Calculated properties

transition-state theory on HSE06-D3(BJ)//r2SCAN+rVV10 gives tricarbonyl(2,3-dimethylbutadiene)ruthenium adsorbed on methylated amorphous SiO2 as a model for SiOCH, with 2.8 Si–CH3 nm⁻² and 1.4 OH nm⁻² (1.45 nm² surface unit cell) (remark: not checked against measurements; one patch of a glass that a learned potential made; the slab may have a lower form) a log10 of the rate coefficient for molecular desorption in s⁻¹ at 150 °C of 10.8 and a log10 of the rate coefficient for molecular desorption in s⁻¹ at 250 °C of 12.3.
transition-state theory on rev-vdW-DF2//r2SCAN+rVV10 predicts that methoxo(methyl)bis(methylcyclopentadienyl)hafnium adsorbed on a full inhibitor layer of bis(dimethylamino)dimethylsilane (bound by SiMe2(NMe2)2 → SiC6H17N2* + ½ H2; 1.9 per nm²) on clean ruthenium (0001) surface (1.57 nm² surface unit cell) (remark: not checked against measurements; with estimated vibrations) has a log10 of the rate coefficient for molecular desorption in s⁻¹ at 150 °C of 11.7.